transition-state theory on optB88-vdW//r2SCAN+rVV10 gives tricarbonyl(cycloheptatriene)molybdenum adsorbed on a full inhibitor layer of trimethoxy(propyl)silane (bound by Si(nPr)(OMe)3 → SiC5H13O2* + CH2O* + ½ H2; 2.0 per nm²), less one molecule per cell, on clean (110) facet of W (1.48 nm² surface unit cell) (remark: not checked against measurements; the adsorbed molecule has taken so much charge that it has all but reacted; the reference layer relaxed to a lower form; with estimated vibrations) a kB T² d ln k_des/dT for molecular desorption at 250 °C of 5.02 eV, a base-10 logarithm of the rate constant for desorption of the intact molecule in s⁻¹ at 150 °C of -38.2, a base-10 logarithm of the rate constant for desorption of the intact molecule in s⁻¹ at 250 °C of -26.7 and a base-10 logarithm of the rate constant for desorption of the intact molecule in s⁻¹ at 350 °C of -19.0.
transition-state theory on r2SCAN+rVV10 gives tricarbonyl(trimethylenemethane)ruthenium adsorbed on a full inhibitor layer of acetic acid (bound by AcOH → C2H3O2* + H*; 3.2 per nm²), less one molecule per cell, on bare C54-TiSi₂(001) slab (1.57 nm² surface unit cell) (remark: not checked against measurements; the slab has a lower form; with estimated vibrations) a base-10 logarithm of the rate constant for desorption of the intact molecule in s⁻¹ at 150 °C of 12.1.
rev-vdW-DF2 gives N/Ti-terminated TiN(100) with adsorbed C₂H₄ (remark: this method missed its lab check) an adsorption energy E_ads (negative = bound) of -0.44 eV and a formation energy with CH₄(g) and H₂(g) as reference states of 1.92 eV.
HSE06 (relaxed in HSE06) predicts that one hydrogen atom at an oxygen vacancy site in a-InGaZnO₄ (cooling rate of 270 K/ps) (22 electron-trapping sites sampled, Fermi level at the CBM) (remark: a learned potential made the glass; not checked against measurements) has a fraction of sites for which q = +1 is the stable charge state of 86 %, a fraction of sites for which q = -1 is the stable charge state of 9 % and a fraction of sites for which q = 0 is the stable charge state of 5 %.
DD-PBE0 on HSE06 geometries predicts that B on Si's site next to interstitial Cu in α-quartz SiO2 in P3221 (charge -1, spin 1/2, about C2 symmetry, nucleus: Si with 4 O at 1.65 to 1.71 Å and 1 Cu at 2.34 Å, 2.34 Å from the atom with the most spin) (remark: this charge is never the stable one; the isotropic part lacks core polarization) has an isotropic HFCC of ²⁹Si of -346 MHz and an A_dip(²⁹Si) (A∥ = A_iso + 2A_dip) of -24.4 MHz.
r2SCAN-D4/SMD//B3LYP-D4 predicts that the aqueous cleavage of the Si-N bond of Si(NH2)3-NHSiH3 (a cluster model of silicon nitride) by acid hydrolysis with H3O⁺ (3 further explicit waters, etchant at 1 mol/L, associative path) (remark: this method missed its lab check; probably overstates the barrier, as another protonated group would leave first; another path, with a much lower barrier, may be taken instead; ωB97M-V's Si-N barriers are far below those from measured etch rates) has a maximum Gibbs energy rise from the reactants or any minimum to a later transition state at 25 °C of 54.8 kJ/mol and a lg(k/s⁻¹) per bond from Eyring theory at 25 °C and c(etchant) = 1 mol/L of 3.2.
LAK on r2SCAN geometries predicts that an In atom (with a share of the trapped electrons; neighbours O at 2.03, 2.17 and 2.17 Å; nearest metal In at 2.67 Å; 4.28 Å from the defect) at interstitial H (charge -1; as a hydroxyl; nearest metals Zn at 2.5 Å, Ga at 2.6 Å, Zn at 2.6 Å, Zn at 2.6 Å and In at 2.7 Å) in amorphous multicomponent oxide with In, Ga and Zn cations in a mole ratio of 3:1:2 (remark: such values missed their lab check, which had only other elements; a learned potential made the glass; it may ionize in a larger cell; metals trap two of the electrons, and in HSE06 such forms are almost never as stable as charge +1; includes a lasting rearrangement of the glass) has a ¹¹⁵In C_Q of 427 MHz and an asymmetry parameter η of the electric field gradient tensor of 0.66.
ωB97M-V//ωB97X-D3(BJ) predicts that gaseous FeI2(CO) (name: carbonyldiiodoiron) (remark: spin-contaminated) has a cation relaxation energy (E_rearranged − E_neutral geometry) of -0.29 eV.